Calculated properties

Si(100)-(2×1), with one F on each dimer atom, Ta atom (bonded to 5 Cl, and to F of the surface) of intact adsorbed TaCl5, coverage 0.85 per nm² by r²SCAN ΔSCF on r²SCAN+rVV10 geometries (remark: not checked against measurements; less sure for a transition metal in a compound) => initial-state part of the Ta 4f7/2 shift (relative to Ta bonded to 5 Cl in gaseous TaCl5) 0.67 eV